Simulation summary

formula & space group & method & result \\
\hline
Sr2PrSbO6 & P21/c & r2SCAN meta-GGA & electronic part of the relative permittivity (ε_el) 3.79; ε_ion 13.7; refr. index 1.95; birefringence magnitude 0.015; sub-bandgap reflectance 0.103; electronic part of the polarisability (α_el) 17.2 Å³ per formula unit \\
SrTlPS4 & Pnma & r2SCAN and r2SCAN+rVV10 & electronic part of the relative permittivity (ε_el) 5.07; refr. index 2.25; birefringence magnitude 0.111; sub-bandgap reflectance 0.148; electronic part of the polarisability (α_el) 24.3 Å³ per formula unit; maximum polar-mode LO frequency ω_LO 590 cm-1 \\